We ran r2SCAN on the trigonal SrPb<sub>2</sub>Te<sub>3</sub>(11-20) surface (No. 164) (4.6 Å thin film) and found that its valence band maximum below the vacuum level is 5.0 eV.
When the (010) surface of NaC (Immm) (10.8 Å film) is calculated with LDA, the valence band maximum below the vacuum level is 5.3 eV.
When the zinc-blende BAs(110) surface (22.0 Å thin film) is calculated with HSE06@PBE, the valence band maximum below the vacuum level is 5.4 eV.
When the (110) surface of Ca2ZnO3 (Cmc21) (11.2 Å film) is calculated with PBEsol (remark: doubtful: the cells may differ in a second way, such as a distortion that only some of them made, so their differences needn't come from the stated change), the valence band maximum below the vacuum level is 3.6 eV.